chalcopyrite copper thiogallate, +1.5% biaxial strain in the (001) plane
functional: DFT-r2SCAN
ΔE vs. the undeformed cell: 2.640 meV/atom
average in-plane stress (tensile positive): 1.491 GPa

diyttrium triselenide in C2/m, monoclinic, -1.5% biaxial strain in the (001) plane
functional: DFT-PBEsol
ΔE vs. the undeformed cell: 3.614 meV/atom
average in-plane stress (tensile positive): -1.422 GPa

AuLa₂LiO₂Se₂ in P4̄m2, tetragonal, +2.4% biaxial strain in the (001) plane, other dimensions held
functional: DFT-r2SCAN
ΔE vs. the undeformed cell: 12.54 meV/atom
average in-plane stress (tensile positive): 4.087 GPa

AlAs₃BGa in P3m1, trigonal, -3% biaxial strain in the (0001) plane
functional: DFT-PBEsol
ΔE vs. the undeformed cell: 20.45 meV/atom
average in-plane stress (tensile positive): -5.814 GPa

trirutile-type Bi₂MgO₆, -1% biaxial strain in the (001) plane
functional: DFT (LDA)
ΔE vs. the undeformed cell: 1.761 meV/atom
average in-plane stress (tensile positive): -2.220 GPa

Cs2Pb2I2Cl3Br in Amm2, +3.6% shear strain between [100] and [001]
functional: DFT-PBEsol
ΔE vs. the undeformed cell: 0.709 meV/atom
shear component of the stress tensor: 0.168 GPa

AgBaBiSr in F4̄3m, cubic, +4.5% biaxial strain in the (111) plane, other dimensions held
functional: DFT-r2SCAN
ΔE vs. the undeformed cell: 28.35 meV/atom
average in-plane stress (tensile positive): 2.584 GPa

gamma-tellurium(IV) oxide, +4.5% shear strain between [010] and [001]
functional: optB88-vdW
remark: doubtful: it relaxed to a cell whose proportions differ from the given one's by over 8%
ΔE vs. the undeformed cell: 5.038 meV/atom
shear component of the stress tensor: 2.273 GPa

IrRh₃ in Pm3̄m, cubic, +1.5% uniaxial strain along [001]
functional: PET-OMat-S (machine-learned potential)
ΔE vs. the undeformed cell: 3.091 meV/atom
stress along the uniaxial loading direction (positive for tension): 4.675 GPa

ClH₆IO₂ in R3m, rhombohedral, -3% biaxial strain in the (0001) plane
functional: rVV10
ΔE vs. the undeformed cell: 2.148 meV/atom
average in-plane stress (tensile positive): -0.795 GPa

rhombohedral dibismuth tritelluride, +3% uniaxial strain along [11-20]
functional: SCAN+rVV10
ΔE vs. the undeformed cell: 4.582 meV/atom
stress along the uniaxial loading direction (positive for tension): 1.365 GPa

AlN in P42/mnm, -2% biaxial strain in the (110) plane
functional: MEAM (force field)
remark: doubtful: it relaxed to a cell whose proportions differ from the given one's by over 8%
ΔE vs. the undeformed cell: 10.87 meV/atom
average in-plane stress (tensile positive): -8.180 GPa